Calculated properties

RuCu (Pm-3m) by PET-OMat-S (machine-learned potential) => polycrystalline shear modulus in the Voigt-Reuss-Hill approximation 67.61 GPa, polycrystalline Young's modulus (Hill) 183.2 GPa, elastic stiffness constant C11 229.0 GPa, elastic stiffness constant C12 200.4 GPa, elastic stiffness constant C44 163.2 GPa, isotropic Poisson ratio (VRH) 0.355
Hf5P5O2 (C2/m) by SevenNet-0 (machine-learned potential) (remark: doubtful: it relaxed to a cell whose proportions differ from the given one's by over 8%) => polycrystalline shear modulus in the Voigt-Reuss-Hill approximation 51.45 GPa, polycrystalline Young's modulus (Hill) 138.2 GPa, isotropic Poisson ratio (VRH) 0.344, longitudinal acoustic velocity (polycrystalline average) 4.815 km/s, isotropic aggregate VS 2.351 km/s, Debye temperature from elastic constants 311.7 K
Hg3P2 (Pn-3m) by MACE-MPA-0 (machine-learned potential) => polycrystalline shear modulus in the Voigt-Reuss-Hill approximation 12.39 GPa, polycrystalline Young's modulus (Hill) 34.27 GPa, elastic stiffness constant C11 65.98 GPa, elastic stiffness constant C12 40.04 GPa, elastic stiffness constant C44 12.02 GPa, isotropic Poisson ratio (VRH) 0.383
rock-salt TiC (Fm-3m) by CHGNet 0.3.0 (machine-learned potential) => polycrystalline shear modulus in the Voigt-Reuss-Hill approximation 102.8 GPa, polycrystalline Young's modulus (Hill) 274.1 GPa, elastic stiffness constant C11 443.3 GPa, elastic stiffness constant C12 190.8 GPa, elastic stiffness constant C44 89.53 GPa, isotropic Poisson ratio (VRH) 0.334 [measured: shear modulus 186 GPa (single crystal, 298 K), Young's modulus 451 GPa (NaCl type, 298 K), C11 512 GPa (single crystal), C12 113 GPa (NaCl structure), C44 175 GPa (NaCl structure), Poisson's ratio 0.19 (ceramic, 298 K, hot-pressed, pulse echo overlap)]
NbMo (Pm-3m) by SevenNet-0 (machine-learned potential) => polycrystalline shear modulus in the Voigt-Reuss-Hill approximation 35.38 GPa, polycrystalline Young's modulus (Hill) 100.9 GPa, elastic stiffness constant C11 282.6 GPa, elastic stiffness constant C12 196.4 GPa, elastic stiffness constant C44 31.00 GPa, isotropic Poisson ratio (VRH) 0.425
wurtzite AlN (P6_3mc) by MEAM (force field) => polycrystalline shear modulus in the Voigt-Reuss-Hill approximation 70.18 GPa, polycrystalline Young's modulus (Hill) 191.6 GPa, elastic stiffness constant C11 328.1 GPa, elastic stiffness constant C12 202.7 GPa, elastic stiffness constant C13 176.5 GPa, elastic stiffness constant C33 358.4 GPa [measured: shear modulus 131 GPa (ceramic, average over several tests, plate impact tests), Young's modulus 310 GPa (ceramic, 99.8% purity), C11 410 GPa, C12 140 GPa (wurtzite, 300 K), C13 100 GPa, C33 395 GPa (wurtzite)]
HfZr3N4 (Cmmm) by PET-OMat-S (machine-learned potential) => polycrystalline shear modulus in the Voigt-Reuss-Hill approximation 131.0 GPa, polycrystalline Young's modulus (Hill) 332.3 GPa, isotropic Poisson ratio (VRH) 0.269, longitudinal acoustic velocity (polycrystalline average) 6.869 km/s, isotropic aggregate VS 3.863 km/s, Debye temperature from elastic constants 558.6 K
cubic TiO2 (Fm-3m) by DFT-PBEsol => polycrystalline shear modulus in the Voigt-Reuss-Hill approximation 87.73 GPa, polycrystalline Young's modulus (Hill) 237.4 GPa, elastic stiffness constant C12 89.52 GPa, elastic stiffness constant C44 31.39 GPa, isotropic Poisson ratio (VRH) 0.353 [measured: TiO2 (phase not stated): shear modulus 115 GPa; TiO2 (rutile, P42/mnm): Poisson's ratio 0.27 (ceramic, fully dense); TiO2 (tetragonal): Young's modulus 287 GPa (293 K, polycrystal average from single-crystal data)]
MnFePtNi9 (P4mm) by PET-OMat-S (machine-learned potential) => polycrystalline shear modulus in the Voigt-Reuss-Hill approximation 89.05 GPa, polycrystalline Young's modulus (Hill) 230.2 GPa, elastic stiffness constant C11 256.1 GPa, elastic stiffness constant C12 150.9 GPa, elastic stiffness constant C13 148.7 GPa, elastic stiffness constant C33 258.0 GPa
In3GaN3As (P3m1) by GFN1-xTB (tight binding) (remark: doubtful: the cell is unstable against strain in DFT) => polycrystalline shear modulus in the Voigt-Reuss-Hill approximation 22.27 GPa, polycrystalline Young's modulus (Hill) 60.37 GPa, elastic stiffness constant C11 101.6 GPa, elastic stiffness constant C12 46.03 GPa, elastic stiffness constant C13 50.26 GPa, elastic stiffness constant C33 136.1 GPa
TlIn3As4 (P3m1) by SevenNet-0 (machine-learned potential) => polycrystalline shear modulus in the Voigt-Reuss-Hill approximation 14.50 GPa, polycrystalline Young's modulus (Hill) 39.03 GPa, elastic stiffness constant C11 61.67 GPa, elastic stiffness constant C12 33.24 GPa, elastic stiffness constant C13 31.01 GPa, elastic stiffness constant C33 65.74 GPa
Sc4In3N7 (C2/m) by PET-OMat-S (machine-learned potential) => polycrystalline shear modulus in the Voigt-Reuss-Hill approximation 109.8 GPa, polycrystalline Young's modulus (Hill) 273.6 GPa, isotropic Poisson ratio (VRH) 0.245, longitudinal acoustic velocity (polycrystalline average) 7.327 km/s, isotropic aggregate VS 4.257 km/s, Debye temperature from elastic constants 611.2 K